Ba (space group Im-3m) by SCAN => K0 8 GPa; vs experiment: bulk modulus = 9.6 GPa (bcc)
trigonal ZrMoN₂ (space group No. 164) by PET-OMat-S (machine-learned potential) => K0 259 GPa